Computed values

Q: What does ωB97M-V//PBE0-D3(BJ) give for the gas-phase reaction Sr(NEt2)2 → Sr(NHEt)(NEt2) + C2H4 (remark: not checked against measurements)?
A: The reaction free energy at 500 K and 1 bar is 2 kJ/mol and the reaction free energy at 700 K and 1 bar is -32 kJ/mol.